Formula	Method	Remark	Result
SnO2(101) (P4_2/mnm) with a CuAlO2(11-20) (P6_3/mmc) overlayer	r2SCAN+rVV10 with HSE06 band edges	-	valence band lineup (CuAlO2 measured from SnO2) 2.09 eV; conduction band lineup (CuAlO2 measured from SnO2) 2.74 eV
crystalline Au on amorphous Al2O3 with 2 O/nm² between them	r2SCAN with HSE06 band edges	a learned potential made the glass; doubtful	hole Schottky barrier 2.452 eV
R-3m LiPb(11-20) on R3m GeTe(11-20)	r2SCAN+rVV10	-	minimum atom–atom distance between film and substrate 2.67 Å; dipole potential step across the interface -0.65 eV
Sn/AlAs(001) interface	DFT-r2SCAN	-	interface energy 0.53 J/m^2
K0.5Na0.5Ta0.5Nb0.5O3/AgTa0.5Nb0.5O3 on K0.5Na0.5Ta0.5Nb0.5O3(001)	a dielectric-dependent hybrid + spin-orbit coupling	-	valence band lineup (K0.5Na0.5Ta0.5Nb0.5O3 measured from AgTa0.5Nb0.5O3) -0.723 eV; calculated energy gap of K0.5Na0.5Ta0.5Nb0.5O3 3.460 eV; calculated energy gap of AgTa0.5Nb0.5O3 2.757 eV
CdSe/GaSb, (110) orientation, at the in-plane lattice constant of GaSb	HSE06 + spin-orbit coupling	this method failed a lab check: barrier for electrons	conduction band lineup (GaSb measured from CdSe) 0.678 eV
CdSe(110) (F-43m) with a NaInSe2(10-14) (R-3m) overlayer	r2SCAN+rVV10	-	work of separation 0.52 J/m^2; minimum atom–atom distance between film and substrate 2.71 Å; dipole potential step across the interface -0.93 eV
PtCoO2(0001) (R-3m) on a BaAgSb(0001) (P6_3/mmc) substrate	r2SCAN+rVV10 with HSE06 band edges	this method failed a lab check: a barrier's change between two metals on one substrate	electron Schottky barrier 0.89 eV; hole Schottky barrier -0.53 eV
amorphous Al0.8Ti0.2O1.6 on 4H-SiC	r2SCAN with hybrid band edges	a learned potential made the glass	VBO (hole barrier) 2.744 eV
GaAs/In0.3125Al0.1875Ga0.5P on GaAs(001)	HSE06 + spin-orbit coupling	-	conduction band lineup (In0.3125Al0.1875Ga0.5P measured from GaAs) 0.250 eV; valence band lineup (GaAs measured from In0.3125Al0.1875Ga0.5P) 0.530 eV; calculated energy gap of GaAs 1.304 eV; calculated energy gap of In0.3125Al0.1875Ga0.5P 2.084 eV
ZrSi2/Si(001) interface, with interfacial Ga	r2SCAN with HSE06 band edges	this method failed its lab check	electron Schottky barrier 0.56 eV; hole Schottky barrier 0.56 eV
crystalline W3VC4/amorphous ZrO2 stack, with 2 interfacial O atoms per nm²	DFT-r2SCAN	a learned potential made the glass; this method failed its lab check	effective metal work function 4.754 eV
Ir(111) (Fm-3m) on a BN(0001) (P6_3/mmc) substrate	r2SCAN+rVV10 with HSE06 band edges	this method failed a lab check: a barrier's change between two metals on one substrate	electron Schottky barrier 3.43 eV; hole Schottky barrier 2.08 eV
NaMgF3(010) (Pnma) with a PtSb(10-10) (P6_3/mmc) overlayer	r2SCAN+rVV10	this method failed a lab check: work of separation	work of separation 0.26 J/m^2
InGaZnO4(11-20) (R3m) with a CaCrO4(101) (I4_1/amd) overlayer	r2SCAN+rVV10 with HSE06 band edges	-	valence band lineup (CaCrO4 measured from InGaZnO4) -1.08 eV; conduction band lineup (CaCrO4 measured from InGaZnO4) -0.51 eV
Cu(110)/ML WSi2N4	r2SCAN+rVV10 with HSE06 band edges	this method failed a lab check: a barrier's change between two contacts, against spectra	electron Schottky barrier 0.442 eV; hole Schottky barrier 2.252 eV
P-4m2 InGaP2(100) [zincblende (110)] on I-42d CuInS2(110)	r2SCAN+rVV10 with dielectric-dependent hybrid r2SCAN band edges	not checked against measurements	valence band lineup (InGaP2 measured from CuInS2) 0.01 eV; conduction band lineup (InGaP2 measured from CuInS2) 0.75 eV
amorphous Sr0.7P0.3O0.88N0.38 in contact with GaN	dielectric-dependent PBE0	a learned potential made the glass	calculated band-gap energy of the gate insulator 4.434 eV
Bi(0001) on BN(110) (zinc blende structure)	r2SCAN+rVV10	this method failed its lab check	work of separation 0.29 J/m^2; interfacial work of adhesion (bounded above by 2γ of the metal) 0.29 J/m^2; contact angle θ 93 °
PtBi/α-Ga2O3(0001) interface	r2SCAN with HSE06 band edges	this method failed its lab check	electron Schottky barrier 1.59 eV; hole Schottky barrier 3.04 eV
ScAuSn(110) (F-43m) with a CdCN2(11-20) (R-3m) overlayer	r2SCAN+rVV10	-	work of separation 1.61 J/m^2; minimum atom–atom distance between film and substrate 2.09 Å; dipole potential step across the interface -0.81 eV
Pmc21 AlGaN2(010) on Fm-3m TaC(100)	r2SCAN+rVV10	carriers leaked into the film; this method missed its lab check	film's out-of-plane static permittivity 8.77
P-3m1 Ca(OH)2(0001) on P63/mmc Co(0001)	r2SCAN+rVV10	this method missed its lab check	film ε_∞,zz (z along the surface normal) 2.49
CaSnO3/PbHfO3, (001) orientation, at the in-plane lattice constant of NdScO3	a dielectric-dependent hybrid + spin-orbit coupling	-	valence band lineup (CaSnO3 measured from PbHfO3) -1.472 eV; calculated energy gap of CaSnO3 4.693 eV; calculated energy gap of PbHfO3 3.099 eV